First-principles data

- tetragonal BaCN2: r²SCAN+rVV10 formation energy per atom -0.99 eV per atom; vs expt.: BaCN2 (phase not stated): formation enthalpy -63.6 kcal/mol, or -0.689 eV/atom (298 K)
- TiOsIrGa (Fmm2, #42), spin polarization neglected: DFT (r2SCAN) formation energy per atom -0.73 eV per atom
- MgPtGa2 (Cmcm): DFT (r2SCAN) formation energy per atom -0.64 eV per atom
- K2Ba5Mg3H18 (R-3m): DFT (r2SCAN) formation energy per atom -0.47 eV per atom
- ThMg2Si2 (P-3m1, #164): DFT (r2SCAN) formation energy per atom -0.43 eV per atom
- Cs6Hg3F2 (P4/mbm): r²SCAN+rVV10 formation energy per atom -1.05 eV per atom
- Y3Zr2Sn2Bi (Cmcm): DFT (r2SCAN) formation energy per atom -0.77 eV per atom
- Zn5In4As4Te5 (Imm2, #44): r²SCAN+rVV10 formation energy per atom -0.45 eV per atom
- MgBi2 (C2/m): r²SCAN+rVV10 formation energy per atom -0.05 eV per atom
- Zn2SeS (R3m): DFT (r2SCAN) formation energy per atom -0.90 eV per atom
- beta-CoAl: DFT (PBEsol) formation energy per atom -0.62 eV per atom; vs expt.: formation enthalpy -26.4 kcal/mol (CsCl type)
- ZrTa2 (I4/mmm): DFT (PBEsol) formation energy per atom 0.05 eV per atom